DFT results

1. rock-salt NaF (Fm-3m): optB88-vdW longitudinal sound speed 5.84 km/s, transverse sound velocity 3.47 km/s, ΘD 491 K [experiment: longitudinal speed of sound = 5.663 km/s (NaCl structure, polycrystal, derived from elastic constants and density, VRH average), transverse speed of sound = 3.33 km/s (cubic, single crystal, 298 K), Debye temperature = 492 K (NaCl structure, 298 K, from elastic constants)]